Simulation summary

## Ca₂MnRhO₆ [C2/m, monoclinic]
r2SCAN+U results
formation energy from the elements: -2.2 eV atom⁻¹

## C₁₆H₁₈O₃ [P2₁, monoclinic]
r2SCAN+rVV10 results
formation energy from the elements: -0.2 eV atom⁻¹

## SrLa₂Se₄ [Cmcm, orthorhombic]
r2SCAN+rVV10 results
formation energy from the elements: -2.3 eV atom⁻¹

## La₄N₂BrCl [P6̄m2, hexagonal]
r2SCAN results
formation energy from the elements: -1.8 eV atom⁻¹